MACE-MPA-0 (machine-learned potential) gives Zr2Ru2AsP (P-6, #174) (remark: without LO-TO splitting) a highest optical phonon frequency at Γ of 318 cm-1.